formula & theory & remark & result \\
\hline
Bi$_2$O$_2$Te (101)/NaCl (100) heterostructure & r2SCAN+rVV10 with HSE06 band edges & - & ΔE$_v$ (Bi$_2$O$_2$Te relative to NaCl) 3.28 eV; ΔE$_c$ (Bi$_2$O$_2$Te relative to NaCl) -3.20 eV \\
body-centered cubic W (110) on top of SrPd$_5$ (0001), coincidence cell 3 & r2SCAN+rVV10 & - & work of interfacial separation 5.06 J m⁻²; minimum interfacial distance 2.55 Å; contact potential difference -0.278 eV \\
Fm-3m Ar(100) on Pnma Sr2Sn(100) & r2SCAN+rVV10 & - & work of interfacial separation 0.0976 J m⁻²; minimum interfacial distance 3.31 Å; interface dipole (ID) -0.518 eV \\
Fm-3m HfN(100) on Fd-3m YNi2(100) & r2SCAN+rVV10 & - & work of interfacial separation 2.60 J m⁻²; minimum interfacial distance 1.90 Å; contact potential difference -1.74 eV \\
F-43m BN(110) on P4/nmm WO3(001) & r2SCAN+rVV10 with HSE06 band edges & - & ΔE$_v$ (BN relative to WO$_3$) 1.15 eV; ΔE$_c$ (BN relative to WO$_3$) 5.27 eV \\
Ti$_2$GaC (0001) on an InF$_3$ (10$\bar{1}$4) substrate, coincidence cell 2 & r2SCAN+rVV10 with HSE06 band edges & this method failed a lab check: a barrier's change between two metals on one substrate & E$_c$ − E$_F$ at the interface 0.0328 eV; E$_F$ − E$_v$ at the interface 6.40 eV \\
ZrS2 on WS2 & r2SCAN+rVV10 with HSE06 band edges & this method failed a lab check: barrier for holes & ΔE$_v$ (WS$_2$ relative to ZrS$_2$) 1.15 eV \\
Ca on BP(110) & r2SCAN with HSE06 band edges & this method failed a lab check: a barrier's change between two contacts on one III–V crystal; this method failed a lab check: a barrier's change between two nitrides or other such compounds on Si or Ge & E$_c$ − E$_F$ at the interface 1.29 eV; E$_F$ − E$_v$ at the interface 0.653 eV \\